Calculated properties

SrHfO3 (space group R-3c), neutral Hf-on-Sr antisite, 40-atom cell, from the pure elements / HSE06 (remark: doubtful: it includes the strain energy of another functional's geometry) / E_f 4.74 eV
Hf2ZnC (space group R-3m, #166), (11-20)-oriented surface, 8.1 Å film / r2SCAN+D3(BJ) / WF 3.26 eV